La<sub>2</sub>FeCoO<sub>6</sub> in R-3, -2.25% uniaxial strain parallel to [0001] / HSE / net magnetic moment 0.50 μB per atom
Ti<sub>3</sub>Cu<sub>4</sub> in I4/mmm, biaxial ε<sub>∥</sub> = +1.2%, (001) plane / GGA-PBEsol (remark: doubtful) / mean in-plane stress, positive in tension 2.693 GPa